DFT results

| compound | space group | system | method | remark | result | observed |
|---|---|---|---|---|---|---|
| ZrNb3Se8 | R-3m | -1.2% biaxial strain in the (0001) plane | GFN1-xTB (tight binding) | doubtful: it relaxed to a cell whose proportions differ from the given one's by over 8% | average DOS within approximately ±0.4 eV of the Fermi level 1.033 states/eV per atom; E_strained − E_unstrained 0.681 meV atom⁻¹; mean in-plane normal stress in the tension-positive convention -0.766 GPa | - |
| monoclinic Pt6Cu3AlIn2 | C2/m, no. 12 | - | DFT (r2SCAN) | - | Debye temperature from elastic constants 287.2 K | - |
| monoclinic PtPdGeSi | Pm, no. 6 | - | DFT (r2SCAN) | - | ΔE_f -0.53 eV per atom | - |
| MnCo2Ga3 | P4/mmm | at 12 GPa | WC | - | magnetic moment per atom 0.36 μ_B/atom | - |
| orthorhombic InB3N2P2 | Pmm2, no. 25 | (010) in-plane biaxial strain of +3%, no out-of-plane cell relaxation | evGW@r2SCAN | - | computed bandgap 0.58 eV | - |
| rhombohedral Ga4NAs2P | R3m, no. 160 | - | vdW-DF2 | - | average DOS within approximately ±0.2 eV of the Fermi level 0.071 states/eV per atom | - |
| orthorhombic MgIrRuNiC | Pmmm, no. 47 | - | DFT (LDA) | - | Debye temperature from elastic constants 478.7 K | - |
| Ca4GeTe2S3 | C2 | -2.4% uniaxial strain along [100] | hybrid DFT (HSE06) | - | unit-cell parameter a 12.93 angstrom; b 6.076 angstrom; c 9.261 angstrom; density 3.680 g/cm³; nearest-neighbor distance averaged over all atoms 2.756 angstrom; smallest first-neighbour distance of sulfur 2.404 angstrom | - |
| trigonal CsRbPtC2 | P3m1, no. 156 | - | HISS+SOC | doubtful | harmonic mean of the directional hole effective masses 0.460 m₀ | - |
| tetragonal SrRh2SiGe | I4mm, no. 107 | - | DFT (PBEsol) | - | transverse acoustic velocity v_T in polycrystalline form 3.087 km/s; Debye temperature from elastic constants 388.4 K | - |
| orthorhombic perovskite YScO3 | - | - | GW (G0W0@r2SCAN) | - | computed bandgap 6.80 eV | YScO3 (amorphous): band gap = 6.0 eV (film) |
| triclinic ZrTeSe | P1, no. 1 | 54% unlike-species pairs, P1 ordering | BLYP | doubtful: it includes the strain energy of another functional's geometry | ΔE_f -0.84 eV per atom | - |